Simulation summary

r2SCAN+rVV10//rev-vdW-DF2 gives CCC adsorbed on Ni-terminated δ-Ni2Si(100) (axes b < a < c) (remark: the same calculation in rev-vdW-DF2 missed its lab check) a ΔE_form (ref. CH4(g) and H2(g)) of 6.80 eV. rev-vdW-DF2 gives CH3C-precovered Rh(111) (4.0 CH3C per nm²) with adsorbed HCOO (cell cross-section 1.01 nm^2) (remark: this method missed its lab check on clean surfaces) a formation energy (gas-phase references: H2O, CH4, H2) of 1.13 eV and an adsorption energy difference from the bare surface (positive if weaker) of 0.00 eV. RPBE//rev-vdW-DF2 gives CHC adsorbed on Co(0001) (remark: the same calculation in rev-vdW-DF2 missed its lab check) a ΔE_form (ref. CH4(g) and H2(g)) of 3.20 eV. RPBE//rev-vdW-DF2 predicts that Ti(C2H4)F3* on γ-TiAl(110) with Al termination (remark: the same calculation in rev-vdW-DF2 missed its lab check) has a formation energy w.r.t. Ti(s) + CH4(g) + HF(g) + H2(g) of -3.09 eV. optB88-vdW//rev-vdW-DF2 predicts that Al(Me-amd) adsorbed on Ni(111) (Me-amd: N,N'-dimethylacetamidinate) (remark: the same calculation in rev-vdW-DF2 missed its lab check) has a formation energy w.r.t. Al(s) + CH4(g) + NH3(g) + H2(g) of 1.46 eV. optB88-vdW//rev-vdW-DF2 gives atomic B adsorbate on the Si termination of PtSi(011) (b < a < c) (remark: the same calculation in rev-vdW-DF2 missed its lab check) a ΔE_form (ref. BH3(g) and H2(g)) of 0.48 eV. rev-vdW-DF2 predicts that an adsorbed Mo atom on C-covered Mo(321) (C coverage 7.2 nm⁻²) (cell cross-section 1.11 nm^2) (remark: this method missed its lab check on clean surfaces; the surface itself rearranges) has a formation energy, Mo(s) reference of -0.79 eV and an adsorption energy difference from the bare surface (positive if weaker) of -1.31 eV. r2SCAN+rVV10//rev-vdW-DF2 predicts that PH2 adsorbed on CsCl-type RuSi(110) with Ru/Si termination (remark: the same calculation in rev-vdW-DF2 missed its lab check) has a ΔE_form (ref. PH3(g) and H2(g)) of -1.50 eV. rev-vdW-DF2 predicts that SiI(ads) on the mixed Ni–Si termination of NiSi(010) (unit cell edges b < a < c) (remark: this method missed its lab check) has a formation energy (gas-phase references: SiH4, HI, H2) of -1.90 eV. HSE06 gives oxygen interstitial close to the SiO2/Si3N4 interface (0.5 Å into the amorphous Si3N4 from interface 1, bonded to 2 Si at charge +1, bonded to 2 Si at charge -2, Fermi level at the VBM of amorphous Si3N4, against O2 molecules) (remark: one site in one model; the defect moves or rebonds away from this site; its depth differs with its charge; not checked against measurements) a formation energy (q = -1) of 0.73 eV. rev-vdW-DF2 predicts that Ru(PF2)(PF3)/Ru(0001) (remark: this method missed its lab check) has a formation energy w.r.t. Ru(s) + HF(g) + PH3(g) + H2(g) of -4.63 eV. HSE06 predicts that an O vacancy holding one H in amorphous Ga-Zn oxide (Ga:Zn = 1:1) (4-site average, 1 Ga + 3 Zn coordination, EF = EC, ½O2 and ½H2 references) (remark: a learned potential made the glass; not checked against measurements; some of its traps are shallow in r2SCAN, and may ionise in a larger cell) has a defect formation energy, q = -1 of 4.60 eV. r2SCAN gives a single N-for-O substitution in an amorphous InGaZnO4 model obtained by cooling at 270 K ps⁻¹ (Fermi level at Ec, reference states 1/2 N2 and 1/2 O2, first shell of the O site before defect formation: Ga 1.83 Å, Zn 2.02 Å, In 2.14 Å, In 2.21 Å) (remark: a learned potential made the glass; not checked against measurements, and a related check on crystals missed; a single hole may be bound too weakly; one site in one model) a defect formation energy, q = 0 of 4.89 eV. r2SCAN+rVV10//rev-vdW-DF2 gives SiH2 adsorbed on Si-terminated HfSi(210) (axes b < c < a) (remark: the same calculation in rev-vdW-DF2 missed its lab check) a ΔE_form (ref. SiH4(g) and H2(g)) of -0.74 eV. r2SCAN+rVV10//rev-vdW-DF2 gives Ru(acac)2(CO) adsorbed on Al-terminated RuAl(100) (acac: acetylacetonate) (remark: the same calculation in rev-vdW-DF2 missed its lab check; some starts fell apart, so it may be short-lived) a formation energy w.r.t. Ru(s) + CH4(g) + H2O(g) + H2(g) of 8.99 eV. r2SCAN predicts that interstitial O in a non-crystalline In-Ga-Zn mixed oxide (In:Ga:Zn = 2:1:2 by moles of metal) (peroxide-type site, coordination in charge state 0: O_a (Zn 2.00 Å, In 2.14 Å), O_b (Zn 1.93 Å, In 2.27 Å), Fermi level: CBM, reference: ½O2) (remark: a learned potential made the glass; not checked against measurements, and a related check on crystals missed; a single hole may be bound too weakly; one site in one model) has a defect formation energy, q = -1 of 0.57 eV.